DFT results

Q: What does r2SCAN+rVV10 give for ordered MnSe1.5S0.5 (space group Pm, #6) (at 600 K) (remark: metallic, and in good metals electrons carry most of the heat; the lattice part leaves out scattering by electrons, so may be too high)?
A: The single-grain lattice thermal conductivity κ_l (a axis, 100 nm grain) is 7.2 W/(m·K), the κ_L ∥ b (within one 100 nm grain) is 8.7 W/(m·K) and the phonon thermal conductivity in the c direction inside one 100 nm grain is 0.64 W/(m·K).